Formula; Symmetry; System; Method; Remark; Result
bare Ru(0001); -; "reaction Hf(NMe2)4 → Hf(NMe2)3* + NMe2* (Hf(NMe2)4 = tetrakis(dimethylamido)hafnium) at a full inhibitor layer of trimethoxy(propyl)silane (bound by Si(nPr)(OMe)3 → SiC6H15O3* + ½ H2; 1.9 per nm²), 1.57 nm² cell, gas at 10 Pa"; transition-state theory on r2SCAN+rVV10; "not checked against measurements; from a constrained structure, not a true saddle; with estimated vibrations"; "log10 of the prefactor of the reaction from the adsorbed state in s⁻¹ (250 °C) 8.6; log10 of the rate constant of the reaction from the adsorbed state in s⁻¹ (250 °C) -15.7"
amorphous indium gallium zinc oxide with an atomic ratio of In:Ga:Zn = 1:1:4; -; O atom (bonded to 2 In and 1 Zn at 1.90 to 2.12 Å), defect-free, quenched sample 2; r2SCAN with semicore states; "such values missed their lab check; a learned potential made the glass"; quadrupole coupling C_Q of ¹⁷O 4.40 MHz
gas-phase dissociative electron attachment e⁻ + SnCl2(NEt2) → SnCl2 + NEt2⁻; -; -; ωB97M-V//ωB97X-D3(BJ); not checked against measurements; thermochemical threshold energy at 0 K 0.39 eV
cerium-doped ZrO₂ in the polar Pca2_1 phase, Ce on 25% of cation sites; -; stress-free, one quasi-random Zr24Ce8O64 cell; DFT-HSE06; "not checked against measurements; the polar phase is strongly distorted"; "Hill bulk modulus 200 GPa; Hill shear modulus 87 GPa"
ZnO (wurtzite), Be content 16.7% of cation sites; -; stress-free, one quasi-random Zn40Be8O48 cell, single domain; r2SCAN+rVV10; -; "clamped-ion piezoelectric constant e33 -0.66 C/m²; internal-strain part of the piezoelectric constant e33 1.88 C/m²; clamped-ion elastic constant C33 340 GPa"
HF/β-Si₃N₄(101̄0) adsorption system, bare surface; -; coverage 0.76 per nm², intact; RPA@PBEsol//r2SCAN+rVV10; "not checked against measurements; at best metastable, as a reacted form is lower in r2SCAN+rVV10"; adsorption energy (negative if bound) -0.52 eV
clean Si(100)-p(2×2) with buckled dimers; -; "surface Si atom (bonded to 3 Si, and to O of the adsorbate; 0.4 Å below the adsorbate-free surface's top heavy atom) beside intact adsorbed W(CO)6, coverage 0.85 per nm²"; r2SCAN on r2SCAN+rVV10 geometries; at best metastable, as a reacted form is lower; "Bader charge of Si (ground state) 0.13 e; Bader charge of Si (with the core hole, counting its charge) -0.59 e"
two-atom system of uncharged He and Pt in free space; -; lowest electronic state found, spin-unrestricted; scalar-relativistic r2SCAN; -; "expectation value of S² (0.8 Å apart) 0.00; expectation value of S² (0.9 Å apart) 0.00; expectation value of S² (1 Å apart) 0.00; expectation value of S² (1.1 Å apart) 0.00; expectation value of S² (1.2 Å apart) 0.00; expectation value of S² (1.3 Å apart) 0.00"
gas-phase electron–MoHF₂ collision process yielding the MoF₂⁺ fragment ion, a neutral H atom and 2 free electrons; -; -; B2GP-PLYP-D3(BJ)//ωB97X-D3(BJ); not checked against measurements; thermochemical threshold energy at 0 K 11.36 eV
dissociative ionization of gaseous CF₃CHO into CF₃CO + H⁺ + 2 e⁻ by electron impact; -; parent molecule: trifluoroacetaldehyde; CCSD(T)//ωB97X-D3(BJ); -; thermochemical threshold energy at 0 K 17.52 eV
the aqueous cleavage of the Zr-O bond of Zr(OH)2F-OZr(OH)3 (a cluster model of ZrO2) by HF; -; 3 further explicit waters, etchant at 1 mol/L, a path on which the metal first binds the new group; LC-ωPBE-D3(BJ)/SMD//B3LYP-D4; "this method missed its lab check; the change with temperature is unreliable; another path, with a much lower barrier, may be taken instead; the metal has fewer neighbors than in many solids, so may react far more easily than its film; the metal may hold too few waters; ωB97M-V's barriers on metals are below measured ones; forms with a further bridge, which can be much lower, were left out"; log10 of the Eyring rate per bond in s⁻¹ (80 °C, 1 mol/L of etchant) 7.6
organosilicate glass (SiCOH) with two methyl groups to three Si (modelled as Si27C18O45H54); -; reaction Si-CH3 + H2 → Si-H + CH4 of one molecule with one Si-CH3 bond, at one 1.83 Å bond picked for a low transition state, with the attacked Si bonded to 3 O and 1 C, and the leaving C to 3 H and 1 Si at angles of 110°, 111° and 113° to the bond; r2SCAN+rVV10; "barely checked against measurements; the glass is a bond-switching model; other bonds change too; probably about 0.2 eV too low, to judge by coupled cluster on molecules"; "transition-state energy (relative to the free gas and the empty glass) 2.80 eV; activation barrier (from the molecule's lowest state beside the bond) 2.84 eV"
GaN:In (50 cat%), layered hexagonal structure with the layers fixed flat; -; stress-free, one quasi-random Ga24In24N48 cell; r2SCAN+rVV10; -; "effective coordination number of Ga 3.5; mean bond length of Ga 1.966 Å; effective coordination number of In 4.3; mean bond length of In 2.174 Å; effective coordination number of N 3.6; mean bond length of N 2.051 Å"
amorphous In-Ga-Zn oxide (In:Ga:Zn = 2:2:1); -; O atom (bonded to 1 In, 2 Ga and 1 Zn at 1.85 to 2.45 Å), defect-free, quenched sample 3; LAK on r2SCAN geometries; "such values missed their lab check; a learned potential made the glass; the sign means little, as η is near 1"; quadrupole coupling C_Q of ¹⁷O -2.62 MHz
germanium; -; oxygen–aluminum defect pair (Oᵢ–Al_{Ge}), at the measured lattice, charge -1, atom: Al with 1 O at 1.69 Å and 3 Ge at 2.41 to 2.43 Å, part of the defect; PBEsol ΔSCF on r2SCAN geometries; "such values missed their lab check, which had only other elements; one k-point can split like atoms by about 0.3 eV"; core-level Al 2p binding-energy shift (relative to Al on Ge's site at charge -1) -0.14 eV
GeCl₂ adsorption complex on clean Cu(111); -; coverage 1.14 per nm², intact; vdW-DF2; at best metastable, as a reacted form is lower in r2SCAN+rVV10; shortest bond from adsorbate Ge to surface Cu 2.56 Å
rock salt-type GaN:In (16.7% of cations); -; stress-free, one quasi-random Ga40In8N48 cell; HSE06 on r2SCAN+rVV10 geometries; this method missed its lab check; theoretical band gap (counting any defect levels) 1.90 eV
monoclinic HfO2; P21/c; La on Hf's site next to a vacancy of O, charge 0, spin 1/2, on the O site with 3 Hf at a mean 2.08 Å, about C1 symmetry, nucleus: O with 3 Hf at 2.06 to 2.17 Å, 3.72 Å from the atom with the most spin; DFT-HSE06; -; "isotropic ¹⁷O hyperfine coupling a -9.82 MHz; axial ¹⁷O hyperfine coupling b (A∥ = a + 2b) -1.90 MHz; quadrupole coupling eQVzz/h of ¹⁷O 1.59 MHz; field-gradient asymmetry η 0.51; net spin on the atom (in its Voronoi cell) 0.042 electrons; net s spin on the atom (in its PAW sphere) 0.001 electrons"
rutile TiO2 with 4 interstitial H and 1 Ti vacancy in 16 formula units; -; lowest arrangement found, stress-free, space group Cm, the ideal rutile cell's axes a ≤ b, single domain at 0 K and fixed strain; DFT-PBEsol; "the same calculation in r2SCAN+rVV10 missed its lab check; functionals disagree on whether it's polar; seems to include a switch that may be irreversible; the cell is polar, so this may be a frozen ferroelectric's response; undoped rutile TiO2 comes out much too soft"; "permittivity between fields of ±1 MV/cm (along c) 274; polarization induced by 1 MV/cm (along c, in the stiffer sense) 20.92 μC/cm²; energy density stored at 1 MV/cm (along c, in the stiffer sense) 8.06 J/cm³; polarization induced by 1 MV/cm (along c, in the softer sense) 27.42 μC/cm²; energy density stored at 1 MV/cm (along c, in the softer sense) 8.16 J/cm³"
amorphous In-Ga-Zn oxide (In:Ga:Zn = 1:4:1); -; "Zn atom (bonded to 4 O and 1 H; to 4 O without the defect; 1.77 Å from the defect) at an O vacancy holding two H (charge 0; as two H on metals; the missing O was bonded to 3 Ga; nearest metals Ga at 1.8 Å, Ga at 2.0 Å, Ga at 2.4 Å, Ga at 2.8 Å and Zn at 3.2 Å)"; DFT-r2SCAN; "such values missed their lab check; a learned potential made the glass"; "quadrupole coupling C_Q of ⁶⁷Zn 14.9 MHz; field-gradient asymmetry η 0.57"
BHF adsorbed on Pt(111); -; -; rev-vdW-DF2; -; "shortest bond from adsorbate B to surface Pt 2.01 Å; B-H bond length within the adsorbate 1.21 Å; B-F bond length within the adsorbate 1.32 Å"
amorphous In-Ga-Zn oxide (In:Ga:Zn = 4:1:1); -; "O atom (bonded to 3 In; to 4 In without the defect; 3.33 Å from the defect) at an O vacancy holding one H (charge +1; as H on metal; the missing O was bonded to 4 In; nearest metals In at 2.0 Å, In at 2.3 Å, In at 2.6 Å, In at 2.6 Å and In at 3.5 Å)"; HSE06 on r2SCAN geometries; "such values missed their lab check; a learned potential made the glass"; quadrupole coupling C_Q of ¹⁷O -1.79 MHz
boron arsenide; F4̄3m, #216; (111) ISF, repeated every 47 Å; TASK on r2SCAN geometries; "not checked against measurements; a shift away from the gap comes only from the repetition"; "theoretical band gap narrowing 0.015 eV; valence band edge relative to the perfect crystal's 0.047 eV; conduction band edge relative to the perfect crystal's 0.032 eV"
gaseous GeCl(OMe); -; name: chloro(methoxo)germanium; B2GP-PLYP-D3(BJ)//ωB97X-D3(BJ); not checked against measurements; "vertical ionization energy 10.28 eV; adiabatic ionization energy 9.63 eV; vertical electron affinity 0.38 eV; adiabatic electron affinity 0.75 eV; anion vertical detachment energy 1.17 eV"